Computed values

Within HSE06-D3(BJ)//r²SCAN+rVV10, isopropanol adsorbed on methylated amorphous SiO2 (a model of SiOCH), with 2.8 Si-CH3 and 1.4 OH per nm² (1.45 nm² cell) (remark: not checked against measurements; one patch of a glass that a learned potential made; the slab may have a lower form) is found to have a molecular adsorption energy (negative if bound) of -0.85 eV.
An O atom (bonded to 1 Ga and 2 Zn; 3.68 Å from the defect) at interstitial H (charge -1; as a hydroxyl; nearest metals Ga at 2.3 Å, Zn at 2.4 Å, Zn at 2.7 Å, Ga at 2.8 Å and In at 2.9 Å) in low-density a-InGaZnO₄ (ρ = 5.53 g/cm³) was studied in DFT-r2SCAN (remark: not checked against measurements; a learned potential made the glass; metals trap two of the electrons, and in HSE06 such forms are almost never as stable as charge +1; without the cell's charged background, about 0.2 eV higher per unit of positive charge; with the core hole its sign may differ), where its initial-state O 1s binding-energy shift (relative to its element's mean in the defect-free film) equals 0.07 eV and its initial-state O 1s binding-energy shift (relative to the same atom without the defect) equals 0.50 eV.
Within DFT-PBEsol, a single Ir adatom on hydroxylated monoclinic HfO2(-111), with 2.3 terminal OH and 2.3 bridging OH per nm² (allowing chemical reaction with the surface) (remark: the same calculation in r2SCAN+rVV10 missed its lab check; it reacts with the surface, and a lower structure may well be missing) is found to have a binding energy against the free atom (positive if bound) of 4.18 eV.